Simulation summary

According to DFT (r2SCAN), argutite (GeO2) (remark: doubtful: it includes the strain energy of another functional's geometry) has an E_form of -1.82 eV atom⁻¹. As measured, it has a formation enthalpy of -580 kJ/mol (α, tetragonal).